We ran r²SCAN on a Ga atom (bonded to 4 O; 3.49 Å from the defect) at an O vacancy holding one H (charge +1; as H on metal; the missing O was bonded to 1 Ga and 2 Zn; nearest metals Zn at 2.1 Å, Ga at 2.2 Å, Zn at 2.5 Å, Zn at 3.3 Å and Ga at 3.8 Å) in amorphous InGaZnO₄ with a low mass density of 5.53 g cm⁻³ (remark: such values missed their lab check; a learned potential made the glass; includes a lasting rearrangement of the glass) and found that its C_Q (e²qQ/h) of ⁷¹Ga is 8.5 MHz and its EFG asymmetry parameter η is 0.69.